Simulation summary

r2SCAN run on O vacancy close to the o-HfO2(100)/a-SiO2 heterointerface, 1.8 Å from interface 1 on the orthorhombic HfO2 side, site coordinated by 3 Hf (remark: one site in one model; one charge is only metastable; the defect moves or rebonds away from this site; the same calculation in HSE06 missed its lab check) finished: Fermi energy, from the orthorhombic HfO2 VBM, at which charge states +2 and +1 are equally stable = 5.18 eV